Computed values

La3RhCu2In3 (No. 189) was studied in r²SCAN, where its unscreened Drude plasma frequency ħω_p equals 3.35 eV, its lowest principal unscreened plasma frequency equals 3.27 eV, its lowest plasmon energy equals 12.19 eV, its fraction of incident sunlight absorbed by an opaque specimen equals 43 %, its visible light transmission (VLT) through a 10 nm film equals 24 % and its width of the photon-energy range with hyperbolic dispersion equals 0.00 eV.
Within r²SCAN, Sc2TaAl9 (No. 123) is found to have an unscreened Drude plasma frequency ħω_p of 5.52 eV, a lowest plasmon energy of 16.29 eV, a Q_LSP (−ε′/ε″) at 633 nm of 0.17, a fraction of incident sunlight absorbed by an opaque specimen of 37 %, a visible light transmission (VLT) through a 10 nm film of 23 % and a width of the photon-energy range with hyperbolic dispersion of 0.00 eV.
NiAs-type AlAs (P63/mmc) was studied in r²SCAN, where its unscreened Drude plasma frequency ħω_p equals 3.66 eV, its lowest principal unscreened plasma frequency equals 3.37 eV, its fraction of incident sunlight absorbed by an opaque specimen equals 53 %, its visible light transmission (VLT) through a 10 nm film equals 13 % and its interband ε2 averaged over 800–2500 nm equals 2.5.
Ca2Pt3AgZn4 (No. 115) was studied in r²SCAN, where its unscreened Drude plasma frequency ħω_p equals 4.62 eV, its lowest plasmon energy equals 10.31 eV, its Q_LSP (−ε′/ε″) at 633 nm equals 0.55, its fraction of incident sunlight absorbed by an opaque specimen equals 32 %, its visible light transmission (VLT) through a 10 nm film equals 30 % and its width of the photon-energy range with hyperbolic dispersion equals 0.00 eV.
Sc4C2PS (No. 187) was studied in r²SCAN, where its unscreened Drude plasma frequency ħω_p equals 3.54 eV, its lowest principal unscreened plasma frequency equals 0.31 eV, its lowest plasmon energy equals 19.16 eV, its threshold photon energy ħω_ib for interband absorption equals 0.32 eV, its fraction of incident sunlight absorbed by an opaque specimen equals 58 % and its visible light transmission (VLT) through a 10 nm film equals 36 %.
Ni4Zn (No. 166) was studied in r²SCAN, where its unscreened Drude plasma frequency ħω_p equals 5.06 eV, its lowest principal unscreened plasma frequency equals 4.08 eV, its lowest plasmon energy equals 11.49 eV, its Q_LSP (−ε′/ε″) at 633 nm equals 0.58, its fraction of incident sunlight absorbed by an opaque specimen equals 29 % and its visible light transmission (VLT) through a 10 nm film equals 21 %.
NdPdCd2 (Cmcm) was studied in r²SCAN, where its unscreened Drude plasma frequency ħω_p equals 3.52 eV, its lowest principal unscreened plasma frequency equals 2.49 eV, its lowest plasmon energy equals 11.52 eV, its fraction of incident sunlight absorbed by an opaque specimen equals 41 %, its visible light transmission (VLT) through a 10 nm film equals 21 % and its width of the photon-energy range with hyperbolic dispersion equals 0.00 eV.
Ti6AlC4 (Cmcm) was studied in r²SCAN, where its unscreened Drude plasma frequency ħω_p equals 3.11 eV, its lowest principal unscreened plasma frequency equals 2.44 eV, its lowest plasmon energy equals 20.88 eV, its fraction of incident sunlight absorbed by an opaque specimen equals 49 %, its visible light transmission (VLT) through a 10 nm film equals 25 % and its width of the photon-energy range with hyperbolic dispersion equals 0.00 eV.